First-principles data

| Compound | Space group | System | observed | Functional | Calculated band-gap energy [eV] |
|---|---|---|---|---|---|
| Sc3VO4Br4 | Fmm2 | at 3 GPa | - | HSE06+D3(BJ) | 3.1 |
| MgHg4Se2Te3 | I-4m2 | - | - | HSE06 | 0.4 |
| tetragonal AgLaCu | #129 | - | - | HSE06 | 0.0 |
| trigonal AgCuAl4 | #156 | - | - | LDA | 0.0 |
| MoPt5 | Cmmm | - | - | SOGGA11 | 0.0 |
| monoclinic InAlP2 | #12 | - | Al0.5In0.5P (alloy, F-43m): smallest direct gap 2.61 eV (film, 6e+17 carriers per cm³, p-type cladding layer in laser structure, photoreflectance) | HSE06 | 0.0 |
| wurtzite aluminium arsenide | - | -2.4% [0001] uniaxial strain | unstrained AlAs (phase not stated): band gap 2.23 eV (4 K, indirect) | HSE06 | 2.3 |
| orthorhombic BeZn2S3 | #44 | at 6 gigapascals | - | TM | 2.9 |
| triclinic TiTeSe2S2 | #2 | (100) biaxial strain, ε = +1.2% | - | HSE03 | 0.5 |
| Be3ZnSeTe3 | Pm | +2% biaxial strain in the (100) plane | - | HSE06 | 2.3 |
| tetragonal CaMoSe4 | #88 | same cell size and shape as SrMoSe4 | - | GW (G₀W₀@HSE06) | 1.3 |
| triclinic BaB2ZrS3O3 | #1 | - | - | PBE0-1/3 | 4.8 |
| rhombohedral Ge4SSeTe2 | #160 | at 3 gigapascals | - | PBEsol | 0.2 |
| orthorhombic Ti2VMoN2 | #44 | -1% [001] uniaxial strain | - | HISS+SOC | 0.0 |
| monoclinic Hf2ZrS2Se4 | #12 | (001) biaxial strain, ε = -2% | - | DD-RSH-CAM | 1.1 |
| monoclinic SrSnS2 | #8 | - | - | PBEsol | 0.3 |